RPBE ΔSCF on r2SCAN+rVV10 geometries predicts that an S atom (bonded to H and C, and to 2 W of the surface) of intact adsorbed BuSH on clean W(110) surface (at a coverage of 0.88/nm²) (remark: its lab check passed, but had no case like this; at best metastable, as a reacted form is lower) has a binding energy of the S 2p3/2 photoemission line (zero at the Fermi level, calibrated using one measured line) of 164.06 eV.
PBEsol ΔSCF on r2SCAN+rVV10 geometries gives an S atom (bonded to H and C, and to Ta of the surface) of intact adsorbed BuSH on distorted, bare (100) slab of cubic TaN (at a coverage of 0.65/nm²) (remark: its lab check passed, but had no case like this; the thin slab distorts; the surface is metastable, as it has a lower form; the slab is probably too thin, so it may be 0.4 eV off) a binding energy of the S 2p3/2 photoemission line (zero at the Fermi level, calibrated using one measured line) of 164.39 eV.
HSE06 ΔSCF on r2SCAN+rVV10 geometries gives an S atom (in Cl2OS; bonded to O and 2 Cl, and to C of the surface) of reacted SOCl2 (turned into CH3Cl2OS (with CH3 from the slab, on Si)) on α-cristobalite SiO2 (101) with a trimethylsiloxy grafting density of 2.4 nm⁻² and a surface OH density of 2.4 nm⁻² (at a coverage of 0.61/nm²) (remark: its lab check passed, but had no case like this; one of several forms of this termination; other products may be lower; less sure, as electrons probably drifted into a level that the hole pulls down) a S 2p3/2 core-level binding energy (CLBE, from the surface's pre-adsorption vacuum level, aligned to one measured peak) of 171.94 eV.